Computed values

AM05 run on LaIn, thin film exposing the (110) face, ~14 Å thick finished: density of states N(E) averaged over approximately EF ± 0.2 eV = 0.837 states/eV per atom
vdW-DF-C09 run on FeRh2Pt (No. 119) finished: density of states N(E) averaged over approximately EF ± 0.2 eV = 1.191 states/eV per atom, Fermi velocity averaged over the Fermi surface = 2.700 10⁵ m/s, spin polarisation in the vicinity of the Fermi level = 0.93 %, maximum spin magnetic moment on a single atom = 3.059 μ_B
MS-PBEl run on (101) Y2SiS surface (No. 141), slab thickness = 10.1 Å finished: density of states N(E) averaged over approximately EF ± 0.2 eV = 0.224 states/eV per atom
DFT-LDA run on La2Pt6Zn, thin film exposing the (0001) face, thickness t ≈ 12 Å (ordered-cell indices), Ir substitution at the outermost Pt sites finished: density of states N(E) averaged over approximately EF ± 0.2 eV = 1.012 states/eV per atom
vdW-DF3-opt1 run on InAlTe3 (No. 160) finished: density of states N(E) averaged over approximately EF ± 0.2 eV = 0.268 states/eV per atom
vdW-DF2 run on Zr2Mo3Ge4 (P21/c), (010) surface, 10.2 Å film finished: density of states N(E) averaged over approximately EF ± 0.2 eV = 0.684 states/eV per atom
DFT (PBEsol) run on Ag4In5, thin film exposing the (100) face, ~10 Å thick (remark: doubtful) finished: density of states N(E) averaged over approximately EF ± 0.2 eV = 0.388 states/eV per atom
r2SCAN+SOC run on W6Mo (Fmmm), (100) surface, 7.9 Å film finished: density of states N(E) averaged over approximately EF ± 0.2 eV = 0.778 states/eV per atom
HSE03+SOC run on CaTaN2 (R-3m), (10-10) surface, 5.4 Å film finished: density of states N(E) averaged over approximately EF ± 0.2 eV = 0.278 states/eV per atom
SCAN+rVV10 run on rutile MoO2 (No. 136) finished: density of states N(E) averaged over approximately EF ± 0.2 eV = 0.304 states/eV per atom
DFT (PBEsol) run on Mo2CoNi (I4/mmm), (100) surface, 5.5 Å film finished: density of states N(E) averaged over approximately EF ± 0.2 eV = 1.117 states/eV per atom, spin polarisation in the vicinity of the Fermi level = -3.94 %, maximum spin magnetic moment on a single atom = 0.714 μ_B
DFT (PBEsol) run on (010) MgPd6Ag5 surface (No. 65), slab thickness = 6.0 Å (remark: doubtful) finished: density of states N(E) averaged over approximately EF ± 0.2 eV = 0.611 states/eV per atom
HISS run on (100) HfAsP surface (No. 129), slab thickness = 14.3 Å finished: density of states N(E) averaged over approximately EF ± 0.2 eV = 0.243 states/eV per atom
HISS run on YZn2Ge2 (No. 63) finished: density of states N(E) averaged over approximately EF ± 0.2 eV = 0.220 states/eV per atom
r2SCAN meta-GGA run on (001) CrRu2 surface (No. 12), slab thickness = 12.0 Å (remark: doubtful) finished: density of states N(E) averaged over approximately EF ± 0.2 eV = 0.967 states/eV per atom, spin polarisation in the vicinity of the Fermi level = 5.68 %, maximum spin magnetic moment on a single atom = 3.012 μ_B
r2SCAN meta-GGA run on (110) La6Co2N surface (No. 12), slab thickness = 11.2 Å finished: density of states N(E) averaged over approximately EF ± 0.2 eV = 0.951 states/eV per atom
r2SCAN-L run on Mg2RuGa (No. 194) finished: density of states N(E) averaged over approximately EF ± 0.2 eV = 0.528 states/eV per atom
r2SCAN meta-GGA run on FePt3 (I4/mmm), (100) surface, 5.8 Å film finished: density of states N(E) averaged over approximately EF ± 0.2 eV = 0.957 states/eV per atom, spin polarisation in the vicinity of the Fermi level = -40.14 %, maximum spin magnetic moment on a single atom = 3.506 μ_B
r2SCAN meta-GGA run on (100) Co2Pt5Ni3 surface (No. 12), slab thickness = 4.1 Å finished: density of states N(E) averaged over approximately EF ± 0.2 eV = 0.794 states/eV per atom, spin polarisation in the vicinity of the Fermi level = -54.58 %, maximum spin magnetic moment on a single atom = 2.324 μ_B
DFT (PBEsol) run on (010) Ga2PSb surface (No. 12), slab thickness = 7.3 Å (remark: doubtful) finished: density of states N(E) averaged over approximately EF ± 0.2 eV = 0.378 states/eV per atom
r2SCAN meta-GGA run on (110) Co2GaAl surface (No. 225), slab thickness = 10.0 Å finished: density of states N(E) averaged over approximately EF ± 0.2 eV = 0.550 states/eV per atom
AM05 run on BaPt2Zn2 (No. 139) finished: density of states N(E) averaged over approximately EF ± 0.2 eV = 0.375 states/eV per atom
WC run on (10-10) Ru2RhAl3 surface (No. 164), slab thickness = 14.6 Å finished: density of states N(E) averaged over approximately EF ± 0.2 eV = 0.658 states/eV per atom
optB88-vdW run on (110) MoGaO4 surface (No. 109), slab thickness = 9.2 Å finished: density of states N(E) averaged over approximately EF ± 0.2 eV = 0.252 states/eV per atom, spin polarisation in the vicinity of the Fermi level = 17.14 %, maximum spin magnetic moment on a single atom = 1.135 μ_B